According to optB88-vdW//r²SCAN+rVV10, BCl3 adsorbed on bare (100)-oriented Ge surface reconstructed into a p(2×2) pattern of tilted dimers (A = 1.28 nm² per cell) (remark: not checked against measurements; the adsorbed molecule has a nearly broken bond) has a non-dissociative adsorption energy (negative if bound) of -0.88 eV.

At the rev-vdW-DF2//r²SCAN+rVV10 level, tricarbonyl(trimethylenemethane)ruthenium adsorbed on a full inhibitor layer of acetylacetone (enol) (bound by Hacac → C5H7O2* + ½ H2; 2.4 per nm²), less one molecule per cell, on bare platinum(111) (A = 1.67 nm² per cell) (remark: not checked against measurements) shows a non-dissociative adsorption energy (negative if bound) of -2.05 eV.

At the r²SCAN+rVV10 level, SiH2I2 adsorbed on a full inhibitor layer of butanethiol (bound by BuSH → C4H9S* + ½ H2; 5.6 per nm²), less one molecule per cell, on clean TiN(100) (A = 1.78 nm² per cell) (remark: not checked against measurements; the reference layer relaxed to a lower form) shows a non-dissociative adsorption energy (negative if bound) of -0.41 eV.

According to rev-vdW-DF2//r²SCAN+rVV10, tetrakis(tert-butoxo)hafnium adsorbed on a full inhibitor layer of butylphosphonic acid (bound by BuPO3H2 + OH* → PC4H10O3* + H2O; 3.4 per nm²), less one molecule per cell, on amorphous SiO2 with 4.1×10¹⁴ OH/cm² (A = 1.45 nm² per cell) (remark: not checked against measurements; one patch of a glass that a learned potential made; the slab has a lower form) has a non-dissociative adsorption energy (negative if bound) of -0.84 eV.

At the optB88-vdW//r²SCAN+rVV10 level, tetrakis(dimethylamido)hafnium adsorbed on bare tungsten(110) (A = 1.13 nm² per cell) (remark: not checked against measurements) shows a non-dissociative adsorption energy (negative if bound) of -3.36 eV.

At the optB88-vdW//r²SCAN+rVV10 level, Mo(C6H6)2 adsorbed on a full inhibitor layer of acetylacetone (enol) (bound by Hacac → C5H7O2* + ½ H2; 3.3 per nm²) on bare Mo(110) (1.54 nm² cell) (remark: not checked against measurements; a structure isn't fully relaxed) shows a non-dissociative adsorption energy (negative if bound) of -0.67 eV.

At the HSE06-D3(BJ)//r²SCAN+rVV10 level, bis(cyclopentadienyl)dimethylhafnium adsorbed on amorphous Ta2O5 with 4.7×10¹⁴ OH/cm² (A = 1.27 nm² per cell) (remark: not checked against measurements; one patch of a glass that a learned potential made; the slab has a lower form) shows a non-dissociative adsorption energy (negative if bound) of -1.58 eV.

At the rev-vdW-DF2//r²SCAN+rVV10 level, imidazole adsorbed on bare copper(111) (A = 0.88 nm² per cell) (remark: this method missed its lab check on desorption) shows a non-dissociative adsorption energy (negative if bound) of -0.83 eV.

At the HSE06-D3(BJ)//r²SCAN+rVV10 level, (2,4-dimethylpentadienyl)(ethylcyclopentadienyl)ruthenium adsorbed on Cu2O(100) with 5.6 bridging OH per 100 Å² (model for the native oxide on copper) (A = 1.43 nm² per cell) (remark: not checked against measurements; crowded by its periodic images) shows a non-dissociative adsorption energy (negative if bound) of -1.26 eV.

At the r²SCAN+rVV10 level, tetrakis(ethylmethylamido)hafnium adsorbed on bare ruthenium(0001) (A = 1.01 nm² per cell) (remark: crowded by its periodic images) shows a non-dissociative adsorption energy (negative if bound) of -3.86 eV.

According to r²SCAN+rVV10, H2 adsorbed on a full inhibitor layer of acetic acid (bound by AcOH + OH* → C2H3O2* + H2O; 4.1 per nm²) on amorphous TiO2 with 4.1×10¹⁴ OH/cm² (A = 1.46 nm² per cell) (remark: this method missed its lab check on layers' densities and losses; one patch of a glass that a learned potential made) has a non-dissociative adsorption energy (negative if bound) of -0.08 eV.

At the rev-vdW-DF2//r²SCAN+rVV10 level, MoCl5 adsorbed on a full inhibitor layer of (dimethylamino)trimethylsilane (bound by SiMe3(NMe2) + H* → SiC3H9* + C2H7N; 2.7 per nm²) on model native oxide of W: a-WO3, 4.1 OH nm⁻² (A = 1.46 nm² per cell) (remark: not checked against measurements; one patch of a glass that a learned potential made) shows a non-dissociative adsorption energy (negative if bound) of -0.44 eV.

At the r²SCAN+rVV10 level, MoO2Cl2 adsorbed on a full inhibitor layer of 1,2-ethanedithiol (bound by ethanedithiol + NH2* → C2H5S2* + NH3; 3.4 per nm²) on amorphous Si3N4 surface with 4.3 NH2 nm⁻² and 4.3 NH nm⁻² (A = 1.16 nm² per cell) (remark: not checked against measurements; one patch of a glass that a learned potential made; the reference layer relaxed to a lower form; the slab has a lower form) shows a non-dissociative adsorption energy (negative if bound) of -0.70 eV.

According to ωB97M-V//r²SCAN+rVV10, tetrakis(dimethylamido)hafnium adsorbed on a full inhibitor layer of aniline (bound by aniline + OH* → C6H6N* + H2O; 2.3 per nm²), less one molecule per cell, on hydroxylated monoclinic ZrO2(-111), with 4.5 bridging OH per nm² (1.33 nm² cell) (remark: not checked against measurements) has a non-dissociative adsorption energy (negative if bound) of -1.27 eV.

At the r²SCAN+rVV10 level, tetrakis(dimethylamido)hafnium adsorbed on a full inhibitor layer of hexanethiol (bound by HexSH + OH* → C6H13S* + H2O; 4.2 per nm²) on amorphous HfO2 with 6.7×10¹⁴ OH/cm² (A = 1.19 nm² per cell) (remark: not checked against measurements; one patch of a glass that a learned potential made) shows a non-dissociative adsorption energy (negative if bound) of -0.74 eV.

According to r²SCAN+rVV10, RuO4 adsorbed on Al2O3 (amorphous, 7.2 surface F per nm²) (A = 1.11 nm² per cell) (remark: not checked against measurements; one patch of a glass that a learned potential made; the slab has a lower form) has a non-dissociative adsorption energy (negative if bound) of -0.94 eV.